First-principles data

Q: What does r2SCAN+rVV10 give for caesium titanium bromide (Fm3̄m)?
A: The shear modulus is 8.3 GPa and the Young's modulus is 21.1 GPa.

Q: What does r2SCAN+rVV10 give for Sr2SbBr (R-3m)?
A: The shear modulus is 16 GPa and the Young's modulus is 40 GPa.